First-principles data

free-standing α-PbO2-type (Pbcn) TiO2(001) slab with 6 cation layers, bare slab, Miller indices for a 4.5 × 5.5 × 4.9 Å cell
functional: r2SCAN+rVV10
remark: not checked against measurements; these methods wrongly put other TiO2 phases below rutile
relative energy E_rel (bulk P42/mnm rutile = 0): 373.7 meV per cation
bulk energy difference ΔE (parent crystal minus P42/mnm rutile): -26.6 meV per cation